Computed values

compound, case, functional, remark, result
conversion of In(OH)2(NHInF2(H2O))(H2O) into In(OH)2(NH2)(H2O) and InF2(OH)(H2O) by reaction with H2O in water, "pure water as a continuum only, non-dissociated solutes at 1 mol/L", PBE0-D3(BJ)/SMD//B3LYP-D4, checked against only a few measurements, G(products) − G(reactants) at 25 °C 18.1 kJ/mol
reaction in water with H2O2 and Si(OH)3(NHSi(OH)3) as reactants and Si(OH)3(NH2) and Si(OH)3(OOH) as products, "pure water as a continuum only, non-dissociated solutes at 1 mol/L", ωB97M-V/SMD//B3LYP-D4, checked against only a few measurements, G(products) − G(reactants) at 25 °C -17.6 kJ/mol; ΔrE (electronic) -5.4 kJ/mol
the aqueous reaction HOCl + Ge(OH)(SiH3)3 → HCl + Ge(OH)(SiH3)2(OSiH3), "undissociated molecules at 1 mol/L in pure water, no explicit solvent", PBE0-D3(BJ)/SMD//B3LYP-D4, checked against only a few measurements, G(products) − G(reactants) at 25 °C -334.2 kJ/mol
aq. reaction producing SnF4 + Sn(OH)4 from HF + Sn(OH)3(OSnF3), "pure water as a continuum only, non-dissociated solutes at 1 mol/L", PBE0-D3(BJ)/SMD//B3LYP-D4, checked against only a few measurements; the continuum hydrates HF too weakly, G(products) − G(reactants) at 25 °C -7.3 kJ/mol
reaction CH3C(O)OOH + Si(OH)3(Ge(GeH3)3) → CH3COOH + Si(OH)3(OGe(GeH3)3) in aqueous solution, "pure water as a continuum only, non-dissociated solutes at 1 mol/L", ωB97M-V/SMD//B3LYP-D4, checked against only a few measurements, G(products) − G(reactants) at 25 °C -454.4 kJ/mol; ΔrE (electronic) -461.3 kJ/mol
reaction in water with H2O2 and Sn(OH)(CH3)2(OSn(OH)2(CH3)) as reactants and Sn(OH)(CH3)2(OOH) and Sn(OH)3(CH3) as products, "pure water as a continuum only, non-dissociated solutes at 1 mol/L", ωB97M-V/C-PCM//B3LYP-D4, checked against only a few measurements, G(products) − G(reactants) at 25 °C 3.7 kJ/mol
the aqueous reaction H2O + H16Ge10 (SMILES [GeH2]1[GeH]2[GeH2][GeH]3[GeH2][GeH]1[GeH2][GeH]([GeH2]2)[GeH2]3) → H18Ge10O (SMILES [OH][GeH]1[GeH2][GeH]2[GeH2][GeH]([GeH3])[GeH2][GeH]([GeH2]1)[GeH2]2), "undissociated molecules at 1 mol/L in pure water, no explicit solvent", ωB97M-V/C-PCM//B3LYP-D4, checked against only a few measurements, G(products) − G(reactants) at 25 °C 62.1 kJ/mol
aq. reaction producing NH3 + HfF3(OOH) from H2O2 + HfF3(NH2), "pure water as a continuum only, non-dissociated solutes at 1 mol/L", ωB97M-V/C-PCM//B3LYP-D4, checked against only a few measurements, G(products) − G(reactants) at 25 °C -70.3 kJ/mol